DFT results

With HSE06, we obtain for LiSrP (P63/mmc) (on the lattice of LiSrAs) a strong-absorption onset (α = 10 μm⁻¹) of 2.996 eV, a reflectivity at 589 nm of 25.10 %, a n(589 nm) of 3.008, an extinction coefficient k at 589 nm of 0.005, a n(193 nm) of 1.749 and an extinction coefficient k at 193 nm of 1.675.
Calculations on trigonal Cd4 Mg2 S3 Se3 (P3m1) (4.5 GPa) with r²SCAN-L yield an atomic volume of 24 Å³ per atom.